- CH3C(CH3)C(CH3)CH3 adsorbed on Ru(10-15): optB88-vdW//rev-vdW-DF2 (remark: the same calculation in rev-vdW-DF2 missed its lab check on binding energies) ΔG$_{ads}$ (harmonic approximation, 200 °C, 10 Pa) -0.57 eV, ΔG$_{ads}$ (harmonic approximation, 300 °C, 10 Pa) -0.28 eV, ΔG$_{ads}$ (harmonic approximation, 400 °C, 10 Pa) 0.00 eV
- SiH$_3$N(C(CH$_3$)(NCH$_3$))(CH$_3$)/δ-Ni$_2$Si(100) (Ni-terminated, cell axes b < a < c): rev-vdW-DF2 (remark: this method missed its lab check on binding energies; some starts fell apart, so it may be short-lived) ΔG$_{ads}$ (harmonic approximation, 200 °C, 10 Pa) -1.30 eV, ΔG$_{ads}$ (harmonic approximation, 300 °C, 10 Pa) -0.99 eV, ΔG$_{ads}$ (harmonic approximation, 400 °C, 10 Pa) -0.67 eV
- adsorbed SiF$_3$CH$_3$ on Si-terminated TaSi$_2$(10-12): optB88-vdW//rev-vdW-DF2 (remark: the same calculation in rev-vdW-DF2 missed its lab check on binding energies) ΔG$_{ads}$ (harmonic approximation, 200 °C, 10 Pa) 0.73 eV, ΔG$_{ads}$ (harmonic approximation, 300 °C, 10 Pa) 0.95 eV, ΔG$_{ads}$ (harmonic approximation, 400 °C, 10 Pa) 1.16 eV
- WO$_3$ on W(110): optB88-vdW//rev-vdW-DF2 (remark: the same calculation in rev-vdW-DF2 missed its lab check on binding energies) ΔG$_{ads}$ (harmonic approximation, 200 °C, 10 Pa) -4.66 eV, ΔG$_{ads}$ (harmonic approximation, 300 °C, 10 Pa) -4.39 eV, ΔG$_{ads}$ (harmonic approximation, 400 °C, 10 Pa) -4.12 eV
- HfCl3 adsorbed on Si-terminated HfSi(210) (axes b < c < a): optB88-vdW//rev-vdW-DF2 (remark: the same calculation in rev-vdW-DF2 missed its lab check on binding energies) ΔG$_{ads}$ (harmonic approximation, 200 °C, 10 Pa) -2.44 eV, ΔG$_{ads}$ (harmonic approximation, 300 °C, 10 Pa) -2.16 eV, ΔG$_{ads}$ (harmonic approximation, 400 °C, 10 Pa) -1.88 eV
- SiH$_3$CH$_2$CHCH$_2$ on the Si-terminated IrSi(011) surface (axes b < a < c): rev-vdW-DF2 (remark: this method missed its lab check on binding energies; a pose with a barely broken bond is lower; some starts fell apart, so it may be short-lived) ΔG$_{ads}$ (harmonic approximation, 200 °C, 10 Pa) 0.17 eV, ΔG$_{ads}$ (harmonic approximation, 300 °C, 10 Pa) 0.46 eV, ΔG$_{ads}$ (harmonic approximation, 400 °C, 10 Pa) 0.74 eV
- adsorbed CH$_3$CHNCH$_3$ on Al-terminated θ-CuAl$_2$(001): rev-vdW-DF2 (remark: this method missed its lab check on binding energies) ΔG$_{ads}$ (harmonic approximation, 200 °C, 10 Pa) -0.75 eV, ΔG$_{ads}$ (harmonic approximation, 300 °C, 10 Pa) -0.46 eV, ΔG$_{ads}$ (harmonic approximation, 400 °C, 10 Pa) -0.18 eV
- Mo(PF$_3$)$_6$ on Mo(110): r²SCAN+rVV10//rev-vdW-DF2 (remark: the same calculation in rev-vdW-DF2 missed its lab check on binding energies) ΔG$_{ads}$ (harmonic approximation, 200 °C, 10 Pa) 0.79 eV, ΔG$_{ads}$ (harmonic approximation, 300 °C, 10 Pa) 1.08 eV, ΔG$_{ads}$ (harmonic approximation, 400 °C, 10 Pa) 1.37 eV
- adsorbed MoOI on Si-terminated Mo$_3$Si(110): rev-vdW-DF2 (remark: this method missed its lab check on binding energies) ΔG$_{ads}$ (harmonic approximation, 200 °C, 10 Pa) -4.03 eV, ΔG$_{ads}$ (harmonic approximation, 300 °C, 10 Pa) -3.73 eV, ΔG$_{ads}$ (harmonic approximation, 400 °C, 10 Pa) -3.44 eV
- Al(CH$_3$CH(CH$_2$)CH$_3$)F$_2$ adsorbed on Al-terminated Al$_3$Ti(110): r²SCAN+rVV10//rev-vdW-DF2 (remark: the same calculation in rev-vdW-DF2 missed its lab check on binding energies) ΔG$_{ads}$ (harmonic approximation, 200 °C, 10 Pa) -0.83 eV, ΔG$_{ads}$ (harmonic approximation, 300 °C, 10 Pa) -0.55 eV, ΔG$_{ads}$ (harmonic approximation, 400 °C, 10 Pa) -0.27 eV
- SiH$_2$Cl$_2$ on Si-terminated TiSi(210) (b < c < a setting): r²SCAN+rVV10//rev-vdW-DF2 (remark: the same calculation in rev-vdW-DF2 missed its lab check on binding energies) ΔG$_{ads}$ (harmonic approximation, 200 °C, 10 Pa) -0.21 eV, ΔG$_{ads}$ (harmonic approximation, 300 °C, 10 Pa) 0.05 eV, ΔG$_{ads}$ (harmonic approximation, 400 °C, 10 Pa) 0.31 eV
- TiI₃ adsorbate on the silicon-terminated (111) face of TiSi₂ in the C54 structure: rev-vdW-DF2 (remark: this method missed its lab check on binding energies) ΔG$_{ads}$ (harmonic approximation, 200 °C, 10 Pa) -1.52 eV, ΔG$_{ads}$ (harmonic approximation, 300 °C, 10 Pa) -1.24 eV, ΔG$_{ads}$ (harmonic approximation, 400 °C, 10 Pa) -0.97 eV
- TaI3 adsorbed on Al-terminated Al3Ta(110): RPBE//rev-vdW-DF2 (remark: the same calculation in rev-vdW-DF2 missed its lab check on binding energies) ΔG$_{ads}$ (harmonic approximation, 200 °C, 10 Pa) -1.78 eV, ΔG$_{ads}$ (harmonic approximation, 300 °C, 10 Pa) -1.48 eV, ΔG$_{ads}$ (harmonic approximation, 400 °C, 10 Pa) -1.19 eV
- tmeda adsorbed on Al/Co-terminated CoAl(110), tmeda: tetramethylethylenediamine: optB88-vdW//rev-vdW-DF2 (remark: the same calculation in rev-vdW-DF2 missed its lab check on binding energies) ΔG$_{ads}$ (harmonic approximation, 200 °C, 10 Pa) -0.01 eV, ΔG$_{ads}$ (harmonic approximation, 300 °C, 10 Pa) 0.29 eV, ΔG$_{ads}$ (harmonic approximation, 400 °C, 10 Pa) 0.58 eV
- Ir(EtCp)(cod) adsorbed on Ir(111), cod: 1,5-cyclooctadiene: optB88-vdW//rev-vdW-DF2 (remark: the same calculation in rev-vdW-DF2 missed its lab check on binding energies) ΔG$_{ads}$ (harmonic approximation, 200 °C, 10 Pa) -0.04 eV, ΔG$_{ads}$ (harmonic approximation, 300 °C, 10 Pa) 0.25 eV, ΔG$_{ads}$ (harmonic approximation, 400 °C, 10 Pa) 0.53 eV
- Al(N(CH$_3$)$_2$)2(Me-amd) adsorbate on the (Al,Rh)-terminated RhAl(110) slab, Me-amd: N,N'-dimethylacetamidinate: rev-vdW-DF2 (remark: this method missed its lab check on binding energies) ΔG$_{ads}$ (harmonic approximation, 200 °C, 10 Pa) -0.65 eV, ΔG$_{ads}$ (harmonic approximation, 300 °C, 10 Pa) -0.26 eV, ΔG$_{ads}$ (harmonic approximation, 400 °C, 10 Pa) 0.13 eV